When tetragonal AgCo2GaTe4 (I-42m, tetragonal) is calculated with SevenNet-0 (machine-learned potential) (remark: not the ground state), the isotropic shear modulus μ (Hill approximation) is 14.98 GPa, the Young's modulus (Voigt–Reuss–Hill average) is 40.85 GPa, the C11 is 66.89 GPa, the C12 is 44.42 GPa, the C13 is 42.78 GPa and the C33 is 58.35 GPa.
We ran r²SCAN on monoclinic Zn2MoO4 (C2/c, monoclinic) ([010] axis strained by +2.4%, remaining dimensions unchanged) (remark: doubtful) and found that its effective mass of electrons is 0.60 m_0.
When monoclinic GaBiS (C2/m, monoclinic) (under biaxial strain of +1% in the (100) plane, other dimensions fixed) is calculated with HSE06+D3, the mean nearest-neighbour (NN) spacing is 2.468 angstrom, the shortest Bi nearest-neighbour distance is 2.694 angstrom and the distance from bismuth to the furthest atom in its first coordination sphere is 2.975 angstrom.
We ran HSE on TiPd6Ge6 (P6/mmm) and found that its magnetization M is 0.1 μB/atom.
When monoclinic C2H8AtN (C2/m, monoclinic) is calculated with rVV10, the cell volume per atom is 12 Å³ per atom.
We ran DD-RSH-CAM on BeCdSiO4 (I-4) (on the lattice of BeCdGeO4) and found that its calculated band gap is 6.3 eV.
We ran HSE on orthorhombic Ba4TiRuO8 (Cmmm, orthorhombic) ([010] axis strained uniaxially by -1%) and found that its cell volume per atom is 15 Å³ per atom.
When tetragonal Ba6MgLi (I4/mmm, tetragonal) is calculated with GGA-PBEsol, the density of states within about 0.2 eV of the Fermi energy is 1.544 states/eV per atom, the isotropic shear modulus μ (Hill approximation) is 7.57 GPa, the Young's modulus (Voigt–Reuss–Hill average) is 18.18 GPa, the C11 is 19.02 GPa, the C12 is 4.98 GPa and the C13 is 6.96 GPa.
When orthorhombic Sc5In3 (Cmmm, orthorhombic) is calculated with r²SCAN (remark: doubtful: it relaxed to a cell whose proportions differ from the given one's by over 8%), the density of states within about 0.2 eV of the Fermi energy is 1.212 states/eV per atom, the isotropic shear modulus μ (Hill approximation) is 21.70 GPa, the Young's modulus (Voigt–Reuss–Hill average) is 58.12 GPa, the VRH Poisson's ratio is 0.339, the longitudinal wave velocity of the polycrystalline aggregate is 4.176 km s⁻¹ and the polycrystalline shear wave velocity is 2.060 km s⁻¹.
We ran GGA-PBEsol on orthorhombic MgYNO (Pca21, orthorhombic) and found that its effective mass of electrons is 0.23 m_0.
When cubic ScPtAgAl (F-43m, cubic) is calculated with GGA-PBEsol, the C44 is 47.22 GPa, the VRH Poisson's ratio is 0.391, the longitudinal wave velocity of the polycrystalline aggregate is 4.407 km s⁻¹, the polycrystalline shear wave velocity is 1.863 km s⁻¹ and the Debye temperature from elastic constants is 246.9 K.
We ran SG4 on Y3Au2Cu3 (P-62m) and found that its cell volume per atom is 20 Å³ per atom.
When trigonal Fe3Co4Ni3 (P3m1, trigonal) is calculated with optB86b-vdW, the magnetization M is 1.6 μB/atom.
We ran SevenNet-l3i5 (machine-learned potential) on tetragonal SiSn (I-4, tetragonal) (biaxial ε∥ = +1.6%, (001) plane) and found that its strain energy per atom is 3.349 meV/atom and its average in-plane normal stress (+ tensile, − compressive) is 1.210 GPa.
We ran r²SCAN on VRuCoSi3 (Pmm2) and found that its density of states within about 0.2 eV of the Fermi energy is 0.490 states/eV per atom.
We ran HSE on monoclinic indium niobate (biaxial ε∥ = -2%, (001) plane) and found that its distance from oxygen to the furthest atom in its first coordination sphere is 2.119 angstrom and its ε⊥ (normal to the (001) plane) is 1.863 %.